Calculated properties

1. PtCuSrGe<sub>2</sub> [I-4m2]: r²SCAN enthalpy of formation -0.60 eV per atom